{"formula": "Ni3Zn3Ge2", "sg": "Pm", "case": "+1.5% (001) biaxial strain", "xc": "PBEsol", "electronic density of states near the Fermi level (within about 0.2 eV) [states/eV per atom]": 0.400, "strain energy Es [meV/atom]": 2.942, "mean in-plane stress (negative in compression) [GPa]": 2.561}
{"formula": "TiTaCoAl3", "sg": "Amm2", "case": "+2.25% (010) biaxial strain", "xc": "rSCAN", "electronic density of states near the Fermi level (within about 0.2 eV) [states/eV per atom]": 0.441}